Within r2SCAN and HSE06, BaRuSbO6 (P312) is found to have a C11 of 202 GPa, a C12 of 104 GPa, a C13 of 56.1 GPa, a C33 of 110 GPa, a C44 of 35.0 GPa and a C15 of -15.6 GPa. Within r2SCAN+U and HSE06, NiTiO3 (R3c) is found to have a maximum thickness-shear electromechanical coupling coefficient k² of 23.8 %, a maximum e$_{31}$,f of a clamped film of 2.27 C/m2 and a largest energy harvesting figure of merit e$_{31}$,f²/ε of 23.1 GPa.